Computed values

Q: What does RPBE-D3//r²SCAN+rVV10 give for hexafluoroacetylacetone (enol) adsorbed on 4H-SiC(0001), with one H on each top Si atom (undissociated, 1.02 molecules/nm²) (remark: not checked against measurements)?
A: The adsorption energy E_ads (negative = exothermic) is -0.35 eV.